Computed values

Compound & Symmetry & Functional & Remark & Energy relative to the composition-weighted average of Al$_{2}$P and Zn$_{2}$P in their P$\bar{3}$m1 forms [meV atom⁻¹] \\
\hline
Al$_{3}$Zn$_{5}$P$_{4}$ & Cm, no. 8 & r2SCAN & doubtful & 2.679 \\